First-principles data

Calculations on the band of the antisymmetric Si-H stretch of SiH3 bonded to Ge (2 modes per cell) at the reacting site after the step SiH4(g) → SiH3* + H* (at the two atoms of one dimer (bare Si and bare Ge)) on otherwise H-covered Si(001)-2×1 (2.4 nm² cell) with PBEsol (remark: the product may have lower forms) yield a mean length of the bonds involved in the stretch of 1.499 Å.